Simulation summary

formula, symmetry, case, functional, density of states within about 0.2 eV of the Fermi level [states/eV per atom]
La3CuGe3, "Imm2, orthorhombic", "-3% (001) biaxial strain, out-of-plane dimension fixed", r2SCAN+SOC, 0.725
SrZn2MgGa, "I4mm, tetragonal", -, r2SCAN-L, 0.477